Simulation summary

When the etch step *Zr + *OH + HF(g) → *Zr-F + H2O(g) (HF turning OH into H2O) on hydroxylated m-ZrO2(001) (7.5 bridging OH nm⁻²) (1.07 nm^2 surface supercell) is calculated with ωB97M-V//r2SCAN+rVV10 (remark: not checked against measurements; other bonds change too), the best-site net reaction energy including product desorption, relative to the separated reactants is -0.46 eV.
When a B atom occupying a Si lattice site in sinoite (disilicon dinitride oxide) (charge +1, spin 1, about C1 symmetry, nucleus: Si with 1 O at 1.61 Å and 3 N at 1.69 to 1.80 Å, 4.28 Å from the atom with the most spin) is calculated with hybrid DFT (HSE06) (remark: the isotropic part lacks core polarization), the Si-29 contact hyperfine constant is 12.2 MHz and the anisotropic ²⁹Si hyperfine constant b (A∥ = a + 2b) is -0.10 MHz.